DFT results

VNbTaO$_{6}$ [P4$_{2}$nm, no. 102] (treated as non-magnetic) was studied in AM05 (remark: doubtful: it includes the strain energy of another functional's geometry), where its relative energy vs. FM start equals 151.3 meV per V atom.
Within mBEEF, CsVSe$_{2}$ [C2/c, no. 15] (ferromagnetic (110) sheets with alternating magnetization) (remark: doubtful: it includes the strain energy of another functional's geometry) is found to have a relative energy vs. FM start of 64.48 meV per V atom.
Within DFT-HSE06, MgVN$_{2}$ [R-3m, no. 166] (ferromagnetic (10-11) sheets with alternating magnetization) (remark: doubtful: it includes the strain energy of another functional's geometry) is found to have a relative energy vs. FM start of 24.59 meV per V atom.
Within vdW-DF2, CaV$_{4}$O$_{10}$ [Pmm2, no. 25] (ferromagnetic (100) sheets with alternating magnetization) (remark: doubtful: it includes the strain energy of another functional's geometry) is found to have a relative energy vs. FM start of 4.72 meV per V atom.
WVS₂Te₂ [P-6m2] (no spin) was studied in DFT (LDA) (remark: doubtful: it includes the strain energy of another functional's geometry), where its relative energy vs. FM start equals -12.19 meV per V atom.
VPt$_{2}$S$_{6}$ [R-3, no. 148] (treated as non-magnetic) was studied in DFT (LDA) (remark: doubtful: it includes the strain energy of another functional's geometry), where its relative energy vs. FM start equals 148.5 meV per V atom.
ZrVSi$_{2}$O$_{7}$ [C2, no. 5] (ferromagnetic (001) sheets with alternating magnetization) was studied in mBEEF (remark: doubtful: it includes the strain energy of another functional's geometry), where its relative energy vs. FM start equals -0.60 meV per V atom.
VPt$_{3}$ [P6$_{3}$/mmc, no. 194] (treated as non-magnetic) was studied in PBEsol+SOC (remark: doubtful: it includes the strain energy of another functional's geometry), where its relative energy vs. FM start equals -12.54 meV per V atom.
V$_{2}$Bi$_{5}$O$_{12}$ [C2/m, no. 12] (treated as non-magnetic) was studied in WC (remark: doubtful: it includes the strain energy of another functional's geometry), where its relative energy vs. FM start equals 66.10 meV per V atom.
PbVO$_{3}$ [P2$_{1}$/m, no. 11] (treated as non-magnetic) was studied in DFT-r2SCAN, where its relative energy vs. FM start equals 547.4 meV per V atom.
Within PBEsol+U, AlVNb2O8 [Cm] (no spin) (remark: doubtful: it includes the strain energy of another functional's geometry) is found to have a relative energy vs. FM start of 1525 meV per V atom.
VPt$_{2}$S$_{2}$Se$_{4}$ [P-3m1, no. 164] (ferromagnetic (0001) sheets with alternating magnetization) was studied in TM (remark: doubtful: it includes the strain energy of another functional's geometry), where its relative energy vs. FM start equals -0.79 meV per V atom.
Within DFT-r2SCAN, PbVS$_{3}$ [Cmc2$_{1}$, no. 36] (treated as non-magnetic) (remark: doubtful: it includes the strain energy of another functional's geometry) is found to have a relative energy vs. FM start of 514.8 meV per V atom.
VAg$_{8}$ [I4/mmm, no. 139] (treated as non-magnetic) was studied in DFT-r2SCAN (remark: doubtful: it includes the strain energy of another functional's geometry), where its relative energy vs. FM start equals 1192 meV per V atom.
Within TM, W3VS7Te [P3m1] (no spin) (remark: doubtful: it includes the strain energy of another functional's geometry) is found to have a relative energy vs. FM start of 69.15 meV per V atom.
VHfS$_{4}$ [I-4, no. 82] (treated as non-magnetic) was studied in MS-B86bl (remark: doubtful: it includes the strain energy of another functional's geometry), where its relative energy vs. FM start equals 438.3 meV per V atom.